slab model of the tetragonal ZrO₂ (110) surface (P42/nmc, free-standing, 6 cation layers), planes indexed using lattice constants 3.6, 3.6, 5.2 Å, after adsorption of 2 HCl on each face of the 26 Å² cell by one-shot HSE06 on r2SCAN+rVV10 orbitals and geometries (remark: not checked against measurements; the bare film is only metastable; it may have no barrier to the lower form; only metastable) -> total-energy change on adsorption per HCl added to the pristine slab (negative if stabilizing) -1.393 eV